K$_{6}$Ti$_{2}$OS$_{6}$ (P2$_{1}$/c); r2SCAN+rVV10; average partial charge on potassium by Bader partitioning: 0.82 e; average partial charge on titanium by Bader partitioning: 1.89 e; average partial charge on oxygen by Bader partitioning: -1.24 e; average partial charge on sulfur by Bader partitioning: -1.25 e
LaSc2Ag (P4mm); r2SCAN; average partial charge on lanthanum by Bader partitioning: 0.57 e; average partial charge on silver by Bader partitioning: -1.54 e